According to ωB97M-V/SMD//B3LYP-D4, the aqueous cleavage of the Si-Si bond of Si(NH2)3-SiH3 (a cluster model of silicon-rich nitride) by water (3 further explicit waters, in pure water, an alternative to the lowest path found, associative path) (remark: this method missed its lab check) has a maximum Gibbs energy rise from the reactants or any minimum to a later transition state at 25 °C of 73.8 kJ mol⁻¹.
According to r²SCAN-D4/SMD//B3LYP-D4, Si-Si oxidation in the Si(SiH$_3$)$_2$(OH)-SiH$_3$ silicon cluster model by H$_2$O$_2$(aq) (1 further explicit water, etchant at 1 mol/L, an alternative to the lowest path found, one-step oxidation) (remark: this method missed its lab check) has a maximum Gibbs energy rise from the reactants or any minimum to a later transition state at 25 °C of 123.1 kJ mol⁻¹.
At the ωB97M-V/C-PCM//B3LYP-D4 level, the aqueous cleavage of the Zr-N bond of ZrF3-NHZr(OH)3 (a cluster model of the oxidised surface of a nitride of Zr) by acid hydrolysis with H3O⁺ (3 further explicit waters, etchant at 1 mol/L, hydrolysis) (remark: this method missed its lab check; the metal has fewer neighbors than in many solids, so may react far more easily than its film; the metal may hold too few waters; ωB97M-V's barriers on metals are below measured ones; forms with a further bridge, which can be much lower, were left out) shows a maximum Gibbs energy rise from the reactants or any minimum to a later transition state at 25 °C of 76.3 kJ mol⁻¹ and a log₁₀(k$_{TST}$/s⁻¹) per bond (25 °C, [etchant] = 1 M) of -0.6.
At the ωB97M-V/SMD//B3LYP-D4 level, the aqueous cleavage of the Ge-O bond of Ge(OH)F2-OSiH3 (a cluster model of SiGe's oxide) by OH⁻ (3 further explicit waters, etchant at 1 mol/L, associative path) (remark: this method missed its lab check) shows a maximum Gibbs energy rise from the reactants or any minimum to a later transition state at 25 °C of 55.7 kJ mol⁻¹ and a log₁₀(k$_{TST}$/s⁻¹) per bond (25 °C, [etchant] = 1 M) of 3.0.
According to PBE0-D3(BJ)/SMD//B3LYP-D4, the aqueous cleavage of the Si-Cl bond of Si(SiH3)3-Cl (a cluster model of silicon after a halogen's etch) by F⁻ (3 further explicit waters, etchant at 1 mol/L, associative path) (remark: this method missed its lab check; rough, as its top isn't a saddle) has a maximum Gibbs energy rise from the reactants or any minimum to a later transition state at 25 °C of 35.8 kJ mol⁻¹ and a log₁₀(k$_{TST}$/s⁻¹) per bond (25 °C, [etchant] = 1 M) of 6.5.
At the ωB97M-V/C-PCM//B3LYP-D4 level, the aqueous etch step in which H2O, aided by the F⁻ ion, breaks the Si-O bond of the SiO$_2$ model cluster Si(OSiH$_3$)$_3$-OH (extra explicit waters: 3, etchant: 1 M, mechanism: associative) (remark: this method missed its lab check) shows a maximum Gibbs energy rise from the reactants or any minimum to a later transition state at 25 °C of 68.0 kJ mol⁻¹ and a log₁₀(k$_{TST}$/s⁻¹) per bond (25 °C, [etchant] = 1 M) of 0.9.
At the PBE0-D3(BJ)/SMD//B3LYP-D4 level, Sc–O bond cleavage by H$_3$PO$_4$ in the scandium silicate cluster model Sc(OH)$_2$(H$_2$O)-OSi(OH)$_3$ in aqueous solution (+3 explicit H₂O, c(etchant) = 1 mol/L, metal first coordinates the entering group, alternative to the most favorable path found) (remark: this method missed its lab check; the metal has fewer neighbors than in many solids, so may react far more easily than its film; the metal may hold too few waters; ωB97M-V's barriers on metals are below measured ones; forms with a further bridge, which can be much lower, were left out) shows a maximum Gibbs energy rise from the reactants or any minimum to a later transition state at 25 °C of 64.5 kJ mol⁻¹.
At the PBE0-D3(BJ)/SMD//B3LYP-D4 level, Si–N bond scission by aqueous HF/H$_3$PO$_4$ in the SiN_x model cluster Si(NH$_2$)F$_2$-NHSiH$_3$ (associative mechanism, not the lowest pathway located, 3 additional explicit waters, preformed etchant complex at 1 mol/L) (remark: this method missed its lab check; ωB97M-V's Si-N barriers are far below those from measured etch rates) shows a maximum Gibbs energy rise from the reactants or any minimum to a later transition state at 25 °C of 82.3 kJ mol⁻¹.